DFT results

Compound  Symmetry  System  Method  Remark  Result  measured
BaSrZn2Ge2  P-6m2  -  PBE  -  stiffness matrix element C33 70.60 GPa; stiffness matrix element C44 22.56 GPa  -
Ba2Mn2As2O  P63/mmc  -  PET-OMat-S (machine-learned potential)  not the ground state  stiffness matrix element C44 32.52 GPa; Voigt-Reuss-Hill Poisson ratio ν_VRH 0.291; isotropic aggregate V_P 4.003 km s⁻¹; transverse acoustic velocity v_T in polycrystalline form 2.171 km s⁻¹; Debye temperature from elastic constants 244.6 K  -
tetragonal Ba2S3  I4_1md, no. 109  uniaxial strain ∥ [001]: +4.5%, transverse dimensions constant  PBEsol  -  lowest optical-branch frequency at the BZ center (negative for an imaginary mode) 27.88 cm^-1; mean clamped-ion dielectric constant 5.468; polarization-averaged long-wavelength refractive index 2.338  -
trigonal AlGaN2  P3m1, no. 156  -1.5% strain applied along the [1-100] axis  TASK  -  average electron effective mass 0.25 m₀  -
hexagonal Al2B2N2AsP  P-6m2, no. 187  -  MACE-MPA-0+D3(BJ) (machine-learned potential)  doubtful: it relaxed to a cell whose proportions differ from the given one's by over 8%  V/N 13.4 Å3/atom  -
tetragonal Sc2O2Se  I4/mmm, no. 139  -  SevenNet-0 (machine-learned potential)  -  polycrystalline shear modulus in the Voigt-Reuss-Hill approximation 20.96 GPa; Young's modulus E in the Hill approximation 58.51 GPa; stiffness matrix element C11 193.8 GPa; stiffness matrix element C12 61.46 GPa; stiffness matrix element C13 43.63 GPa; stiffness matrix element C33 163.0 GPa  -
hexagonal MgMn2NiB2  P6_422, no. 181  -  PBE  -  largest local magnetic moment (spin contribution) 2.260 μ_B  -
orthorhombic PVO4  Cmcm, no. 63  -1.2% strain applied along the [100] axis  PW91  not the ground state  magnetic moment per atom 0.33 Bohr magnetons per atom  -
rutile HfO2  P42/mnm  at 6 GPa  PBE  -  static dielectric constant 25.6  HfO2 (phase not stated) at ambient pressure: static permittivity 25 (298 K)
orthorhombic ZnCuSi2  Pmn2_1, no. 31  -  rSCAN  -  electronic density of states near the Fermi level (within about 0.2 eV) 0.340 states/eV per atom  -
rhombohedral Ca2Hg3Sn  R-3m, no. 166  -  PBE  -  V/N 27.1 Å3/atom  -
monoclinic Ga5AlN6  Cm, no. 8  -  SevenNet-l3i5 (machine-learned potential)  -  polycrystalline shear modulus in the Voigt-Reuss-Hill approximation 97.46 GPa; Young's modulus E in the Hill approximation 246.8 GPa; Voigt-Reuss-Hill Poisson ratio ν_VRH 0.266; theoretical Vickers hardness (H_v, empirical model) 14.72 GPa; isotropic aggregate V_P 7.449 km s⁻¹; transverse acoustic velocity v_T in polycrystalline form 4.205 km s⁻¹  -